First-principles data

compound & system & functional & shortest bond from adsorbate O to surface Pd [Å] \\
\hline
O$_{2}$ adsorption complex on clean Pd(111) & adsorbed without dissociation, 0.95/nm² & RPBE & 2.04 \\